Computed values

| Crystal | Space group | Functional | Remark | Net magnetic moment [μB/atom] |
|---|---|---|---|---|
| MgGa2Se4 | I-4 | DFT (PBE) | - | 0.00 |
| Hf2O6Si | P-1 | DFT (r2SCAN) | - | 0.00 |
| BaTm2NiO5 | Immm | r²SCAN+U | 4f moments left out | 0.00 |
| Bi3F2O4Rb | Amm2 | DFT (r2SCAN) | - | 0.00 |
| AlNi2 | P6422 | DFT (r2SCAN) | - | 0.00 |
| LaSSe | C2/m | DFT (r2SCAN) | - | 0.00 |
| AuBiTe2 | P3m1 | r²SCAN+rVV10 | - | 0.00 |
| S7O | Cc | r²SCAN+D4 | - | 0.00 |
| AcAsTe | Pnma | r²SCAN+rVV10 | - | 0.00 |
| cubic strontium tin oxide | Pm-3m | hybrid DFT (HSE06) | - | 0.00 |
| Hf2NiTe2 | P-3m1 | r²SCAN+rVV10 | - | 0.00 |
| HfOS | P4/nmm | DFT (PBE) | - | 0.00 |
| F11NaPb2Pd | P1 | DFT (r2SCAN) | - | 0.00 |
| MnNiS2 | R-3m | DFT (r2SCAN) | - | 1.75 |
| C2CaN2Pt | Cmcm | DFT (r2SCAN) | - | 0.00 |
| HgLi2S2 | I4/mmm | DFT (PBEsol) | - | 0.00 |
| K2La2S5Zn | P3m1 | r²SCAN+rVV10 | - | 0.00 |
| AuGe2Ni | P-3m1 | DFT (r2SCAN) | - | 0.00 |
| BaThV2O8 | I-4m2 | DFT (r2SCAN) | - | 0.00 |
| Cs2Hg3Te4 | Pbcn | r²SCAN+rVV10 | - | 0.00 |
| Au2NaSn | Cmcm | DFT (r2SCAN) | - | 0.00 |
| (S4)(BBr4)2 | P-1 | r²SCAN+rVV10 | - | 0.00 |
| F6FeMn | C2/c | DFT (r2SCAN) | - | 0.00 |
| Ag3FeCl6 | R3 | r²SCAN+rVV10 | - | 0.00 |